DFT results

| Compound | Space group | System | Theory | Remark | Result |
|---|---|---|---|---|---|
| ZnSe | F-43m, cubic | cleavage on the (111) plane, cleavage between adjacent Zn and Se planes spaced 2.45 Å apart | DFT-r2SCAN | not checked against measurements | peak traction (in rigid separation) 13.7 GPa; opening at the peak traction 0.6 Å |
| Ti | P63/mmc, hexagonal | cleavage on the (11-20) plane, fracture between adjacent planes of atoms initially 1.47 Å apart | PBEsol on rescaled r2SCAN geometries | not checked against measurements; may be of another magnetic state; in r2SCAN the structure is unstable, or nearly so, even before it's strained | peak traction (in rigid separation, estimated at r2SCAN's peak opening) 20.7 GPa |